First-principles data

Compound; Case; Method; Remark; Thermochemical threshold energy at 0 K [eV]
the gas-phase dissociative ionization e⁻ + La(SiH3)3 → La(SiH3)2⁺ (rearranged) + SiH3 + 2 e⁻; -; PBE0-D3(BJ)//ωB97X-D3(BJ); not checked against measurements; 7.57
gas-phase dissociative electron attachment e⁻ + WCl5(OMe2) → WCl4(OMe2)⁻ + Cl; -; B2GP-PLYP-D3(BJ)//ωB97X-D3(BJ); not checked against measurements; 1.04
e + InCl3(CO) → CO + InCl3+ + 2e (dissociative ionization, gas phase); -; CCSD(T)//ωB97X-D3(BJ); not checked against measurements; 11.45
electron-induced heterolytic cleavage CoCl2Br → CoCl2⁺ + Br⁻ in the gas phase; -; B2GP-PLYP-D3(BJ)//ωB97X-D3(BJ); not checked against measurements; 8.55
electron-induced heterolytic cleavage WFCl3 → WCl3⁺ + F⁻ in the gas phase; -; B2GP-PLYP-D3(BJ)//ωB97X-D3(BJ); "not checked against measurements; a ground state's spin is unsure"; 9.88
electron-induced heterolytic cleavage BHBr2 → BHBr⁺ + Br⁻ in the gas phase; -; B2GP-PLYP-D3(BJ)//ωB97X-D3(BJ); not checked against measurements; 8.53
the gas-phase dissociative electron attachment e⁻ + GaClBr2 → GaBr2⁻ + Cl; -; ωB97M-V//ωB97X-D3(BJ); not checked against measurements; 0.87
the gas-phase dissociative ionization e⁻ + Fe(CO)4(PH3) → Fe(CO)4 + PH3⁺ + 2 e⁻; -; r²SCAN-D4//ωB97X-D3(BJ); "not checked against measurements; the double hybrid and the other functionals disagree; a ground state's spin is unsure"; 11.21
gas-phase dissociative electron attachment e⁻ + AlCl(OEt) → Al(OEt) + Cl⁻; -; PBE0-D3(BJ)//ωB97X-D3(BJ); not checked against measurements; -0.44
GeH2Cl⁻ + F dissociation channel of electron attachment to an isolated GeH2FCl molecule; -; CCSD(T)//ωB97X-D3(BJ); not checked against measurements; 3.13
IrBr⁻ + Br dissociation channel of electron attachment to an isolated IrBr2 molecule; -; PBE0-D3(BJ)//ωB97X-D3(BJ); "not checked against measurements; a ground state's spin is unsure"; 1.57
SH⁻ formation via Bi atom loss upon electron attachment to gas-phase Bi(SH); -; B2GP-PLYP-D3(BJ)//ωB97X-D3(BJ); not checked against measurements; 0.09
gas-phase electron–YCl2Br collision process yielding the YClBr⁺ fragment ion, a neutral Cl atom and 2 free electrons; -; CCSD(T)//ωB97X-D3(BJ); not checked against measurements; 11.93
gas-phase electron–SiHFBr2 collision process yielding the SiHBr2⁺ fragment ion, a neutral F atom and 2 free electrons; -; PBE0-D3(BJ)//ωB97X-D3(BJ); not checked against measurements; 13.94
gas-phase dissociative ionization e⁻ + FeCpCl(CO) → FeCl(CO) + Cp⁺ + 2 e⁻; -; ωB97M-V//ωB97X-D3(BJ); "not checked against measurements; a ground state's spin is unsure"; 10.90
gas-phase dissociative ionization e⁻ + ZnCpCl → ZnCl⁺ + Cp + 2 e⁻; -; ωB97M-V//ωB97X-D3(BJ); not checked against measurements; 11.80
gas-phase ion-pair formation e⁻ + W(tBu)Cl5 → WCl5⁻ + tBu⁺ + e⁻; -; PBE0-D3(BJ)//ωB97X-D3(BJ); not checked against measurements; 3.95
dissociative electron ionisation of isolated Mo(NH2) (products: Mo, NH2⁺, 2 e⁻); -; PBE0-D3(BJ)//ωB97X-D3(BJ); "not checked against measurements; a structure keeps a stray imaginary mode"; 13.73
gas-phase dissociative electron attachment e⁻ + 4-MeC6H4NH2 → C7H8N (SMILES Cc1ccc([NH])cc1) + H⁻; parent molecule: 4-methylaniline; r²SCAN-D4//ωB97X-D3(BJ); not checked against measurements; 2.96
the gas-phase dissociative ionization e⁻ + Pt(OAc) → Pt + OAc⁺ (rearranged) + 2 e⁻; -; B2GP-PLYP-D3(BJ)//ωB97X-D3(BJ); "not checked against measurements; a ground state's spin is unsure"; 10.54
dissociative electron attachment to gas-phase BCl2(AsH3) producing BCl2⁻ and AsH3; -; ωB97M-V//ωB97X-D3(BJ); not checked against measurements; -1.05
gas-phase electron–NH2OH collision process yielding the H2NO⁺ fragment ion, a neutral H atom and 2 free electrons; parent molecule: hydroxylamine; B2GP-PLYP-D3(BJ)//ωB97X-D3(BJ); this method's mean absolute error is over its lab check's limit; 12.28
gas-phase dissociative ionization e⁻ + Rh(EtCp)(C2H4) → Rh(C2H4) + EtCp⁺ + 2 e⁻; -; ωB97M-V//ωB97X-D3(BJ); "not checked against measurements; a ground state's spin is unsure"; 11.08
gas-phase ion-pair formation e⁻ + MeCN → CH2CN⁺ + H⁻ + e⁻; parent molecule: acetonitrile; ωB97M-V//ωB97X-D3(BJ); not checked against measurements; 13.52